Computed values

[rev-vdW-DF2//r²SCAN+rVV10] methylated amorphous SiO2 (a model of SiOCH), with 2.8 Si-CH3 and 1.4 OH per nm², bis(2,4-dimethylpentadienyl)ruthenium adsorbed on a full inhibitor layer of acetic acid (bound by AcOH + OH* → C2H3O2* + H2O; 0.7 per nm²), 1.45 nm² cell (remark: not checked against measurements; one patch of a glass that a learned potential made; the slab may have a lower form): molecular adsorption energy (negative if bound) = -0.57 eV
[rev-vdW-DF2//r²SCAN+rVV10] bare ruthenium(0001), dicarbonyl(cyclopentadienyl)(ethyl)ruthenium adsorbed on a full inhibitor layer of butanethiol (bound by BuSH → C4H9S* + ½ H2; 5.7 per nm²), supercell area of 1.57 nm² (remark: not checked against measurements): molecular adsorption energy (negative if bound) = -0.30 eV
[rev-vdW-DF2//r²SCAN+rVV10] a-Si3N4 with an areal density of 4.3 per nm² for NH2 and 4.3 per nm² for NH, tetrakis(dimethylamido)hafnium adsorbed on a full inhibitor layer of pivalic acid (bound by tBuCOOH + NH2* → C5H9O2* + NH3; 3.4 per nm²), supercell area of 1.16 nm² (remark: not checked against measurements; one patch of a glass that a learned potential made; the slab has a lower form): molecular adsorption energy (negative if bound) = -0.58 eV
[rev-vdW-DF2//r²SCAN+rVV10] clean TiN(100), dichlorobis(cyclopentadienyl)hafnium adsorbed, supercell area of 1.16 nm² (remark: not checked against measurements): molecular adsorption energy (negative if bound) = -1.02 eV
[rev-vdW-DF2//r²SCAN+rVV10] amorphous Ta2O5 with 4.7 OH/nm², HfCl4 adsorbed on a full inhibitor layer of (dimethylamino)trimethylsilane (bound by SiMe3(NMe2) + H* → SiC3H9* + C2H7N; 3.9 per nm²), supercell area of 1.27 nm² (remark: not checked against measurements; one patch of a glass that a learned potential made; the slab has a lower form): molecular adsorption energy (negative if bound) = -0.40 eV
[rev-vdW-DF2//r²SCAN+rVV10] amorphous Al2O3 with 7.2 OH per nm², Mo(CO)6 adsorbed on a full inhibitor layer of methanethiol (bound by MeSH + OH* → CH3S* + H2O; 4.5 per nm²), 1.11 nm² cell (remark: not checked against measurements; includes a rearrangement of the surface; one patch of a glass that a learned potential made; the slab has a lower form): molecular adsorption energy (negative if bound) = -0.54 eV
[optB88-vdW//r²SCAN+rVV10] amorphous WO3 with 4.1 OH per nm² (a model of tungsten's native oxide), bis(tert-butylimido)bis(dimethylamido)molybdenum adsorbed, 1.46 nm² cell (remark: not checked against measurements; one patch of a glass that a learned potential made): molecular adsorption energy (negative if bound) = -1.69 eV
[rev-vdW-DF2//r²SCAN+rVV10] bare tungsten(110), Mo(CO)6 adsorbed on a full inhibitor layer of thiophene (bound by thiophene → C4H4S*; 2.7 per nm²), supercell area of 1.48 nm² (remark: not checked against measurements): molecular adsorption energy (negative if bound) = -0.49 eV
[r²SCAN+rVV10] hydroxylated monoclinic ZrO2(-111), with 4.5 bridging OH per nm², bis(cyclopentadienyl)ruthenium adsorbed, 1.33 nm² cell (remark: not checked against measurements): molecular adsorption energy (negative if bound) = -0.89 eV
[rev-vdW-DF2//r²SCAN+rVV10] amorphous HfO2 with 6.7 OH/nm², HfCl4 adsorbed on a full inhibitor layer of pyrrole (bound by pyrrole + OH* → C4H4N* + H2O; 3.3 per nm²), less one molecule per cell,, supercell area of 1.19 nm² (remark: not checked against measurements; includes a rearrangement of the surface; one patch of a glass that a learned potential made): molecular adsorption energy (negative if bound) = -1.85 eV
[optB88-vdW//r²SCAN+rVV10] bare molybdenum(110), H2 adsorbed on a full inhibitor layer of 3-hexyne (bound by hexyne → C6H9* + ½ H2; 3.3 per nm²), supercell area of 1.54 nm² (remark: r2SCAN+rVV10 missed its lab check on layers' densities and losses; the reference surface relaxed to a lower form): molecular adsorption energy (negative if bound) = -0.01 eV
[optB88-vdW//r²SCAN+rVV10] bare copper(111), bis(ethylcyclopentadienyl)ruthenium adsorbed on a full inhibitor layer of trichloro(propyl)silane (bound by Si(nPr)Cl3 → SiC3H7Cl2* + Cl*; 2.0 per nm²), supercell area of 1.48 nm² (remark: not checked against measurements): molecular adsorption energy (negative if bound) = -1.10 eV